PBEsol run on Ti2TaNbRu4 [P4/mmm], neutral B interstitial, 32-atom cell, from the pure elements finished: formation energy = 0.69 eV
r2SCAN run on In₃Ga₂As₅ [#8], Liᵢ⁰ center, 30-atom cell, μi = μi(pure element) (remark: doubtful) finished: formation energy = 0.01 eV
LDA run on ScGa₃O₆ [#8], V_{O}⁰ center (next to 2 Ga and 1 Sc), 30-atom cell, μi = μi(pure element) (remark: doubtful: it includes the strain energy of another functional's geometry) finished: formation energy = 5.39 eV
PBEsol run on CdMg₂O₃ [#119], Cdᵢ⁰ center, 30-atom cell, μi = μi(pure element) (remark: doubtful: it includes the strain energy of another functional's geometry) finished: formation energy = 3.65 eV